Calculated properties

In experiments on WS2 (R3m), the smallest direct gap is 2.06 eV (3R, 77 K, A exciton transition energy, exciton binding not added). With PBE+D3(BJ), we obtain for 3R-WS2 [R3m] a calculated E_g^dir of 1.918 eV.